Computed values

Within r²SCAN+rVV10, the reaction O-Al(acac)2* + H2O + H2O → O-Al(OH)(acac)* + Hacac + H2O (co-reactant's ligand exchange; following O-H* + Al(acac)3 → O-Al(acac)2* + Hacac; the grafted Al is bonded to one O of the surface) on α-cristobalite SiO2(101) with 4.9 single silanols per nm² (1.63 nm² cell) (remark: this method missed its lab check on barriers; no saddle was found) is found to have an activation energy from the adsorbed state of 2.01 eV and an overall barrier height including desorption, max(Ej − Ei) over all states i and later states j of 2.01 eV.